{"formula": "ZrCo6P4", "sg": "P-6m2", "xc": "r²SCAN", "volume [Å³ per atom]": 11.3}